Task: estimate the LDA result for a Bi-on-Sb substitution (Bi_Sb) in Ba₂Mg₄Sn₃Sb (space group No. 115) (sublattice concentration 1/4) (remark: doubtful: it includes the strain energy of another functional's geometry).
Answer: energy of substitution 0.21 eV

Task: estimate the r²SCAN+D3(BJ) result for a Sn-on-Se substitution (Sn_Se) in β-indium(II) selenide (sublattice concentration 1/16) (remark: doubtful).
Answer: energy of substitution 3.06 eV

Q: What does PET-OMat-S (machine-learned potential) give for a Nb-on-Ni substitution (Nb_Ni) in Ni₂In₃ (space group No. 164) (sublattice concentration 1/12)?
A: The energy of substitution is 1.76 eV.

Task: estimate the PET-OMAD-S (machine-learned potential) result for a W-on-Sn substitution (W_Sn) in Cu3Au-type Pt₃Sn (sublattice concentration 1/8).
Answer: energy of substitution 0.85 eV

Task: estimate the PBEsol result for Cd substituting for Pd (site 1 of 3) in Pd2Au3Cu (space group C2/m) (1 in 12).
Answer: energy of substitution -0.68 eV

Task: estimate the r2SCAN result for a P-on-S substitution (P_S) (site 2 of 4) in a sheet of ordered Hf₀.₈Zr₀.₂S₁.₆Te₀.₄ (sublattice concentration 1/24) (remark: doubtful).
Answer: energy of substitution 2.06 eV

Task: estimate the PET-OMat-S (machine-learned potential) result for La substituting for Sr in Sr2IrPt3Ge4 (space group C222) (1 in 6).
Answer: energy of substitution -0.89 eV

Task: estimate the r2SCAN result for a Ru-on-Al substitution (Ru_Al) in D03 triiron aluminide (sublattice concentration 1/8) (remark: doubtful).
Answer: energy of substitution 0.59 eV

Task: estimate the SevenNet-l3i5 (machine-learned potential) result for a Nb-on-Sc substitution (Nb_Sc) (site 1 of 2) in discandium trisulfide (Sc₂S₃) (space group No. 70) (sublattice concentration 1/16).
Answer: energy of substitution 2.61 eV

Q: What does WC give for a Se-on-P substitution (Se_P) in Ba₄P₂S (space group No. 141) (sublattice concentration 1/8) (remark: doubtful: it includes the strain energy of another functional's geometry)?
A: The energy of substitution is -1.36 eV.

Task: estimate the MACE-MPA-0 (machine-learned potential) result for an As-on-Se substitution (As_Se) in Sn₃SeTe₂ (space group No. 164) (sublattice concentration 1/4).
Answer: energy of substitution 0.88 eV

Task: estimate the HSE06 result for a Sc-on-Zr substitution (Sc_Zr) in cubic Laves phase ZrMo₂ (sublattice concentration 1/8) (remark: doubtful: it includes the strain energy of another functional's geometry).
Answer: energy of substitution 0.47 eV

Task: estimate the r²SCAN+D3(BJ)-ATM result for an I-on-Se substitution (I_Se) (next to 4 Hg) in Hg₂ZnSe₃ (space group No. 156) (sublattice concentration 1/12) (remark: doubtful).
Answer: energy of substitution 0.36 eV

Q: What does r²SCAN+rVV10 give for a Co-on-Ni substitution (Co_Ni) in Zr₃IrNi₂Zn₃ (space group No. 189) (sublattice concentration 1/6)?
A: The energy of substitution is 0.47 eV.

Task: estimate the r²SCAN+rVV10 result for a Bi-on-Sn substitution (Bi_Sn) (8-fold site) in Hf₅Sn₄ (space group No. 193) (sublattice concentration 1/16).
Answer: energy of substitution 0.69 eV

Task: estimate the HSE06 result for a Pd-on-Rh substitution (Pd_Rh) in RhSn₂ (space group No. 140) (sublattice concentration 1/8).
Answer: energy of substitution 0.28 eV

Task: estimate the PBEsol result for a Fe-on-Cu substitution (Fe_Cu) (site 1 of 3) in Ca₃Cu₄ (space group No. 148) (sublattice concentration 1/16).
Answer: energy of substitution 1.48 eV

Q: What does LDA give for a Bi-on-As substitution (Bi_As) (site 1 of 4) in ordered Ga₀.₇₅Al₀.₂₅As (space group No. 156) (sublattice concentration 1/16) (remark: doubtful: it includes the strain energy of another functional's geometry)?
A: The energy of substitution is 1.24 eV.

Task: estimate the optB88-vdW result for Al substituting for Ga in AgCd2GaTe4 (space group I-42m) (1 in 4) (remark: doubtful: it includes the strain energy of another functional's geometry).
Answer: energy of substitution -0.58 eV

Task: estimate the MACE-MPA-0 (machine-learned potential) result for an Au-on-Ir substitution (Au_Ir) in IrAg₂CuAl₄ (space group No. 156) (sublattice concentration 1/4).
Answer: energy of substitution 1.02 eV

Q: What does r2SCAN give for a Mo-on-W substitution (Mo_W) in WMn₂Si (space group No. 225) (sublattice concentration 1/8)?
A: The energy of substitution is 0.03 eV.

Task: estimate the PBEsol result for a Cu-on-Ni substitution (Cu_Ni) in B20 nickel monosilicide (sublattice concentration 1/16).
Answer: energy of substitution 1.59 eV

Task: estimate the PBEsol result for a Ta-on-Mo substitution (Ta_Mo) in MgMo₂Si₂ (space group No. 127) (sublattice concentration 1/12).
Answer: energy of substitution 0.01 eV

Task: estimate the r2SCAN result for In substituting for Pd in K2PdF3Cl (space group Amm2) (1 in 4).
Answer: energy of substitution -2.21 eV